HSE06 run on AlN, (Ti(Al)–Mg(Al)) defect complex, charge -1, spin 1/2, about Cs symmetry, nucleus: N with 2 Al at 1.84 Å, 1 Ti at 1.90 Å and 1 Mg at 2.07 Å, 1.9 Å from the atom with the most spin finished: net p spin on the atom (in its PAW sphere) = -0.016 electrons
r2SCAN run on amorphous indium gallium zinc oxide with an atomic ratio of In:Ga:Zn = 2:1:3, Ga atom (bonded to 4 O; 3.29 Å from the defect) at an O vacancy (charge +2; the missing O was bonded to 1 Ga and 2 Zn; nearest metals Zn at 2.0 Å, Ga at 2.4 Å, Zn at 2.7 Å, Zn at 2.8 Å and Ga at 3.3 Å) (remark: such values missed their lab check; a learned potential made the glass; includes a lasting rearrangement of the glass) finished: quadrupole coupling C_Q of ⁷¹Ga = 9.3 MHz, field-gradient asymmetry η = 0.83
BEEF-vdW on rev-vdW-DF2 geometries run on clean rutile GeO2(110), ordered monolayer of the sulfonic acid C12H26O3S (R-SO3H → RSO3* + H*, R = dodecyl, H* on a surface anion), coverage 2.8 molecules nm⁻², 1 per surface cell (remark: this kind of calculation missed its lab check; sensitive to the slab's thickness; such changes were mostly too negative) finished: change in work function on coating (the step in the vacuum level, with no band bending) = -2.08 eV
r2SCAN+rVV10 run on amorphous Ga2O3, reaction Ga-O + NH3 → Ga-NH2 + H-O of one molecule with one Ga-O bond, at one 1.78 Å bond picked for a low transition state, with the attacked Ga bonded to 4 O, and the leaving O to 2 Ga at an angle of 140° to the bond (remark: a learned potential made the glass; other bonds change too; the attacked bond doesn't fully break) finished: zero-point correction to the transition-state energy (relative to the free gas and the empty glass) = 0.02 eV, zero-point correction to the reaction energy (from the free gas and the empty glass) = 0.16 eV
rev-vdW-DF2 run on CH2CCHC* → CHCCHC* + H* on Al/Ru-terminated RuAl(110) finished: C-H distance in the transition state (breaking bond) = 1.50 Å, magnitude of the transition state's imaginary frequency (rigid slab) = 776 cm-1, net Bader charge on the adsorbate in the transition state = -1.44 e, zero-point correction to the forward barrier = -0.14 eV
rev-vdW-DF2 run on surface-hydroxylated α-Al2O3(0001) with bridge-bonded OH at an areal density of 15.3 nm⁻², band of the O-H stretch of weakly hydrogen-bonded OH bonded to two Al (one mode per cell) at the reacting site after the step O-SiMe3* + TiCl4 → O-TiCl3* + SiMe3Cl (earlier: SiMe3(NMe2) binds at O-H and loses NMe2 as HNMe2), in-plane cell area of 1.4 nm² (remark: the product may have lower forms) finished: mean length of the stretching bonds = 0.981 Å
r2SCAN+rVV10 run on clean h-La2O3(0001), ligand transfer O* + SOCl2 → O-SOCl* + Cl*, which hands Cl to a top La atom (originally bonded to 6 O), surface area of 1.20 nm² per cell (remark: not checked against measurements; the ligand ends on another atom) finished: reaction energy (from the separated reactants to the product, at the best site found) = -3.06 eV
HSE06 on r2SCAN geometries run on amorphous In-Zn-O with In:Zn = 2:1, O atom (bonded to 3 In; 3.52 Å from the defect) at interstitial H (charge -1; as H on metal; nearest metals In at 1.7 Å, Zn at 1.8 Å, In at 2.1 Å, In at 3.3 Å and In at 3.4 Å) (remark: such values missed their lab check; a learned potential made the glass; usually not the lowest form at this charge) finished: quadrupole coupling C_Q of ¹⁷O = 4.72 MHz
DD-RSH-CAM run on ordered Mg0.75Cd0.25Te [P-43m, No. 215], Sb(Mg), chemically ordered alloy finished: distance from the Sb atom to its nearest neighbour, Te (charge +3) = 2.76 Å, displacement of the Sb atom from the lattice site (charge +3) = 0.01 Å, distance from the Sb atom to its nearest neighbour, Te (charge +2) = 2.85 Å, displacement of the Sb atom from the lattice site (charge +2) = 0.01 Å, distance from the Sb atom to its nearest neighbour, Te (charge 0) = 2.93 Å, displacement of the Sb atom from the lattice site (charge 0) = 0.84 Å
RPBE//rev-vdW-DF2 run on O3 on Ru(0001) with 5.9 preadsorbed Cl atoms per nm², in-plane cell area 1.02 nm² (remark: the same calculation in rev-vdW-DF2 missed its lab check on clean surfaces; an adsorbed state may be short-lived; it may split as it lands) finished: adsorption energy (negative if bound) = -1.86 eV
r2SCAN+rVV10 run on amorphous InGaZnO4 surface with 6.9 OH groups per nm², band of the O-H stretch of weakly hydrogen-bonded OH bonded to Ga and In (one mode per cell) at the reacting site after the step O-H* + Si(OEt)4 → O-Si(OEt)3* + EtOH, in-plane cell area of 1.2 nm² (remark: such values missed their lab check in r2SCAN+rVV10; one small patch, and a learned potential made the glass; the product may have lower forms) finished: harmonic wavenumber = 3732 cm-1, harmonic wavenumber with D in place of H = 2716 cm-1
r2SCAN ΔSCF on r2SCAN+rVV10 geometries run on clean MgO(100) surface, C atom (bonded to 3 H and C; one of 2 alike) of intact adsorbed iPrOH, coverage = 0.71/nm2 finished: core-level C 1s binding energy (from the vacuum level of the adsorbate-free surface, calibrated to one measured line) = 289.82 eV
r2SCAN run on amorphous indium gallium zinc oxide with an atomic ratio of In:Ga:Zn = 5:1:6, In atom (bonded to 6 O at 2.08 to 2.37 Å), quenched sample no. 7, free of defects (remark: such values missed their lab check, which had only other elements; a learned potential made the glass) finished: quadrupole coupling C_Q of ¹¹⁵In = 252 MHz, field-gradient asymmetry η = 0.72
HSE06 on r2SCAN geometries run on amorphous Ga-Zn-O with Ga:Zn = 1:5, O atom (bonded to 1 Ga and 2 Zn; to 2 Ga and 2 Zn without the defect; 2.33 Å from the defect) at an O vacancy holding one H (charge -1; as H on metal; the missing O was bonded to 1 Ga and 3 Zn; nearest metals Ga at 1.6 Å, Zn at 1.7 Å, Zn at 2.1 Å, Zn at 2.2 Å and Zn at 3.0 Å) (remark: such values missed their lab check; a learned potential made the glass; it may ionize in a larger cell; metals trap two of the electrons, and in HSE06 such forms are almost never as stable as charge +1) finished: quadrupole coupling C_Q of ¹⁷O = 3.20 MHz
r2SCAN+rVV10 run on an antiparallel bilayer of CdI2-type ZnBr2 on ZrS2 midway between AbC AcB and AbC BaC stacking, sites lettered from the bottom, anions in capitals, strained to a common lattice (remark: not checked against measurements) finished: energy relative to AbC AcB stacking = 15.96 meV per unit cell, interlayer spacing between the facing atomic planes = 3.273 Å, electrostatic potential step (vacuum above minus below) = 86.8 mV
r2SCAN run on amorphous In-Ga-O with In:Ga = 1:5, Ga atom (bonded to 4 O; 3.03 Å from the defect) at interstitial H (charge -1; as H on metal; nearest metals Ga at 1.5 Å, Ga at 3.0 Å, Ga at 3.0 Å, Ga at 3.2 Å and Ga at 3.3 Å) (remark: not checked against measurements; a learned potential made the glass; usually not the lowest form at this charge; without the cell's charged background, about 0.2 eV higher per unit of positive charge; with the core hole its sign may differ) finished: initial-state Ga 1s binding-energy shift (relative to its element's mean in the defect-free film) = -0.08 eV, initial-state Ga 1s binding-energy shift (relative to the same atom without the defect) = -0.06 eV
r2SCAN+rVV10 with HSE06 band edges run on galena (PbS) [Fm-3m, No. 225], As(i) (remark: a lower state may be missing; the guest may have taken a host atom's site; a charge may not be stable; a further charge may be stable; this method missed its lab check) finished: highest stable charge = 3 e
r2SCAN+rVV10 run on chlorine-passivated Si(100)-2×1 surface with one chlorine atom on each dimer atom, etch step (*Ge)(*Si)(*SiCl)SiCl + Cl2(g) → (*Si)(*SiCl)SiCl2 + *GeCl (Cl2 breaking the Si-Ge back bond; Ge in place of one of the site's Si neighbours), simulation cell of 1.18 nm² finished: change in the cell's outward dipole (after the step, with any gaseous product gone, from the surface before the step) = -0.02 e Å
rev-vdW-DF2//r2SCAN+rVV10 run on Ta(NMe2)5 adsorbed on hydroxylated wurtzite ZnO(0001), with 5.6 bridging OH per nm², undissociated, 0.92 molecules/nm² (remark: not checked against measurements; the slab has an unscreened polarization field; a bond of the surface opens) finished: adsorption energy (negative if bound) = -1.71 eV
harmonic transition-state theory on r2SCAN+rVV10//rev-vdW-DF2 run on reaction Al(CH3CH(CH2)CH3)2(iPr-amd)* → Al(CH3CH(CH2)CH3)(iPr-amd)* + CH3CH(CH2)CH3* on Al-terminated NiAl(100), iPr-amd: N,N'-diisopropylacetamidinate (remark: the same calculation in rev-vdW-DF2 missed its lab check on barriers) finished: log10 of the forward rate constant in s⁻¹ (200 °C) = 6.5, log10 of the forward rate constant in s⁻¹ (300 °C) = 7.7, log10 of the forward rate constant in s⁻¹ (400 °C) = 8.4, log10 of the backward rate constant in s⁻¹ (300 °C, per site at unit coverages) = -5.6, log10 of the reaction probability per collision from the gas (300 °C) = 0.0
HSE06 on r2SCAN+rVV10 geometries run on wurtzite-type Al0.75Sc0.25N with zinc substituted on 4.17% and hafnium on 4.17% of the cation sites, σ = 0, Al32Sc12Hf2Zn2N48 SQS (one configuration), lowest path found for P reversal of 48 f.u., no constraint on the path (remark: not checked against measurements) finished: switching barrier = 64.9 meV per formula unit
r2SCAN run on Ta [Im-3m, No. 229], freestanding [111]-oriented nanowire, 1.97 nm in diameter,, 48-atom repeat unit (remark: not checked against measurements) finished: excess energy over the bulk crystal (0 K) = 0.615 eV/atom, excess energy per nominal surface area (0 K) = 2.67 J/m²
PBE0-D3(BJ)//ωB97X-D3(BJ) run on gas-phase conversion of NiCl2 to Ni(OOH)Cl via protonolysis by H2O2 with release of HCl (remark: the same calculation in ωB97M-V missed its lab check on transition metals' reaction enthalpies) finished: reaction enthalpy at 298 K = 43.7 kJ/mol
r2SCAN molecular dynamics run on clean Ge(100)-p(2×2) buckled-dimer surface after addition of 1.6 O atoms per nm², recoil ejection of Ge from the surface, Ge launched straight out along the surface normal, E_recoil = 5.984 eV, 3×Ge-Ge + 2×Ge-O bonds, 0.82 Å under the highest atom, A = 1.28 nm², T = 0 K, one run finished: angle of its flight from the normal (as the GeO comes clear) = 45 degrees, kinetic energy of its lateral motion (as the GeO comes clear) = 0.31 eV, kinetic energy of its rotation and vibration (as the GeO comes clear) = 0.05 eV, kinetic energy of the slab (as the GeO comes clear) = 0.46 eV, largest displacement in the slab (as the GeO comes clear) = 0.55 Å
RPBE run on O_i at the (101) twin boundary in MnP-type NiSi, 1 solute atom per 1.01 nm² (remark: not checked against measurements; the fracture surfaces are metastable) finished: Rice-Wang change in the work of separation per solute atom (negative if embrittling) (solute left where the cleavage finds it) = -0.42 eV
r2SCAN+rVV10 run on SiH2(NHtBu)2 adsorbed on α-cristobalite SiO2(101) with 4.9 F per nm², undissociated, 0.61 molecules/nm² (remark: not checked against measurements) finished: adsorption energy (negative if bound) = -0.61 eV
LDA run on ZB AlN containing 4.17% lithium and 8.33% hafnium (cation basis), cell and ions relaxed to zero stress, single Al42Hf4Li2N48 SQS cell (remark: not checked against measurements) finished: energy relative to the wurtzite phase = 85.0 meV per formula unit
rev-vdW-DF2 run on bare Ti(0001), ordered monolayer of the carboxylic acid C11H5F17O2 (R-COOH → RCOO* + ½ H2, R = 1H,1H,2H,2H-perfluorodecyl), 3.37 molecules per nm², 1 per cell (remark: this kind of calculation missed its lab check; r2SCAN+rVV10's magnetism here may be an artefact; such tilts were far too large; a carboxylate has bent over, and binds through its carbon too; without spin, though the layer may be magnetic) finished: tilt of the tails from the surface normal = 33 degrees
r2SCAN+rVV10 run on rs-AlN with 4.17 cation% Ca and 4.17 cation% Sn, cell and ions relaxed to zero stress, single Al44Ca2Sn2N48 SQS cell finished: effective coordination number of Al = 5.9, mean bond length of Al = 2.034 Å, effective coordination number of Sn = 6.0, mean bond length of Sn = 2.123 Å, effective coordination number of Ca = 6.0, mean bond length of Ca = 2.227 Å
RPBE run on Mg diffusion along the coincident-site Rh(111)/Al2O3(0001) heterointerface (Al-terminated α-Al2O3), periodic interface cell with 3:1 surface cells, 30° between the lattices, Al2O3 strain -2.2% × -2.2% (remark: the same calculation in r2SCAN missed its lab check; an idealized interface; the cell's two interfaces act on each other across the thin layer) finished: segregation energy from its most stable site in bulk Rh (negative if bound) = -0.57 eV
HSE06+D3(BJ)//r2SCAN+rVV10 run on Rh_2 on hydroxylated monoclinic HfO2(-111) (2.3 terminal, 2.3 bridging OH per nm²), lowest-energy structure found, unreacted with the surface (remark: the same calculation in r2SCAN+rVV10 missed its lab check; rests on an intact structure that is metastable against reacting with the surface) finished: binding energy per atom against free atoms (positive if bound) = 2.62 eV
r2SCAN+rVV10 run on substitutional Mo at a Si site of the coincidence interface joining Si-terminated CoSi2(111) to two graphene layers, 1 solute per 1.10 nm², 3:7 surface-cell coincidence, twist 10.9°, graphene strain 0.1% and 0.1% (remark: the same calculation in r2SCAN missed its lab check; an idealized interface, with no sites tried inside the graphene) finished: Rice-Wang change in the work of separation per solute atom (negative if embrittling) (solute on the CoSi2 fracture surface) = 0.02 eV, change in the work of separation per area (solute on the CoSi2 fracture surface) = 0.00 J/m²